Computed values

AlMe3 adsorbed on bare Ge(111), with adatoms and rest atoms (2×2), molecularly adsorbed at 0.60 per nm²; HSE06-D3//r²SCAN+rVV10 (remark: the same calculation in r2SCAN+rVV10 missed its lab check; counts from the monomer, though the vapour can be largely dimers; at best metastable, as a reacted form is lower in r2SCAN+rVV10); adsorption energy (negative if bound): -1.09 eV
Mo(NMe2)4 adsorbed on amorphous SiO2 with 2.1 OSiMe3 and 2.1 OH per nm², molecularly adsorbed at 0.69 per nm²; r²SCAN+rVV10 in VASP (remark: not checked against measurements; one small patch, and a learned potential made the glass; the surface is metastable, as it has a lower form); adsorption energy (negative if bound): -0.74 eV
H2O on β-Ga2O3(010) with a fluorinated surface of 2.9 terminal and 8.7 bridging F per nm², molecularly adsorbed at 0.73 per nm²; RPBE-D3//r²SCAN+rVV10 (remark: not checked against measurements; the surface is metastable, as it has a lower form); adsorption energy (negative if bound): -1.25 eV
SiH4 adsorbed on GaN(0001), with three Cl for every four top Ga atoms, coverage 0.95 per nm², intact; rev-vdW-DF2//r²SCAN+rVV10 (remark: not checked against measurements; the slab has an unscreened polarization field); adsorption energy (negative if bound): -0.15 eV
CHF3 over fluorinated m-HfO2(001) (7.6 F_br per nm²), molecularly adsorbed at 0.95 per nm²; HSE06-D3//r²SCAN+rVV10 (remark: not checked against measurements; one of several forms of this termination; the surface is metastable, as it has a lower form); adsorption energy (negative if bound): -0.49 eV
atomic N adsorbed on bare CoSi2(111), ending in a Si-Co-Si trilayer, coverage of 0.91 nm⁻²; RPBE (remark: not checked against measurements; a bond of the surface opens); adsorption energy (negative if bound): -4.98 eV; E(adsorbate/surface) − E(surface) − ½E(N2): 0.09 eV
hydroxylated α-Al2O3(0001) with 5.1 terminal OH and 5.1 bridging OH per nm², with HCl adsorbed, molecularly adsorbed at 0.73 per nm²; RPBE-D3//r²SCAN+rVV10 (remark: not checked against measurements; at best metastable, as a reacted form is lower in r2SCAN+rVV10); adsorption energy (negative if bound): -0.20 eV
CH2CO adsorbed on Mo(321); optB88-vdW//rev-vdW-DF2 (remark: the same calculation in rev-vdW-DF2 missed its lab check); adsorption energy E_ads (negative = bound): -2.86 eV; formation energy relative to CH4(g), H2O(g) and H2(g): 0.92 eV